First-principles data

[GGA-PBEsol] Al₂O₆SrTi [P4/mmm, tetragonal], cell parameters taken from SrAl₂HfO₆: elastic tensor component C33 = 348.4 GPa, elastic tensor component C44 = 114.4 GPa, Poisson's ratio (Voigt–Reuss–Hill average) = 0.231, longitudinal wave speed c_L in a polycrystal = 8.555 km s⁻¹, shear sound speed (polycrystalline) = 5.060 km s⁻¹, Debye temperature (elastic) = 775.9 K
[HSE06@PBE] 4H-CSi, (0001) in-plane biaxial strain of +1.5%: calculated min. direct gap = 4.393 eV; vs measured: unstrained CSi (3C, F-43m): smallest direct gap = 6.0 eV (298 K)
[GGA-PBE] BaS₆SrZr₂ [P6̄m2, hexagonal], 2 GPa: relative volume variation = -4.227 %
[rigid-ion Morse (force field)] BaO₆SrTi₂ [Fm3̄m, cubic], sheared by +2.25% between the [001] and [110] axes: E(ε) − E(0) = 2.527 meV/atom, τ = 2.888 GPa
[GGA-PBE] Fe₂Mn [P3̄m1, trigonal], (101̄0) in-plane biaxial strain of -0.75%: net magnetization = 1.70 Bohr magnetons per atom
[MACE-MPA-0 (machine-learned potential)] MgO₆Sn₅ [P3m1, trigonal] (remark: doubtful: it relaxed to a cell whose proportions differ from the given one's by over 8%; without LO-TO splitting): ω_max(Γ) = 545 cm^-1
[GGA-PBEsol] Ni4GeSi3 [R3], -0.5% biaxial strain in the (0001) plane: atomic volume = 11.5 Å³ per atom
[GGA-PBE] FeNdSi [P4/nmm, tetragonal], (001) in-plane biaxial strain of -4.5% (remark: doubtful): atomic volume = 18.3 Å³ per atom